DFT results

r2SCAN+U gives CuZnNiO3 (P-1) a magnetic moment per atom of 0.00 μB/atom.
r²SCAN predicts that the (001) surface of Li9Be2As2O2Cl3 (I4/mmm) has a surface energy γ of 0.25 J/m².
r2SCAN+rVV10 predicts that monoclinic Ga₂Te (#12) has a mass per unit volume of 5.49 g cm⁻³, an E_hull (compound itself excluded from the hull) of 31 meV atom⁻¹, an atomisation energy per atom of 3.10 eV per atom and a density of states at the Fermi energy of 0.11 per eV per atom.
r²SCAN gives hexagonal TiTa₂Co₉ (#194) (no spin) a volume per atom of 11.5 Å³/atom.
r²SCAN predicts that Zn2MoO5 (C2) has a mass per unit volume of 5.64 g cm⁻³, an E_hull (compound itself excluded from the hull) of 52 meV atom⁻¹ and an atomisation energy per atom of 4.69 eV per atom.
r2SCAN+rVV10 gives hexagonal SrHgSn (#186) a mass per unit volume of 7.90 g cm⁻³, an E_hull (compound itself excluded from the hull) of -39 meV atom⁻¹, an atomisation energy per atom of 2.72 eV per atom and a density of states at the Fermi energy of 0.08 per eV per atom.
HSE predicts that triclinic V₅Si₄O₁₃F₂ (#1) has a calculated band gap Eg of 1.32 eV.
r²SCAN predicts that AgAl3O5 (P-1) has a volume per atom of 9.9 Å³/atom.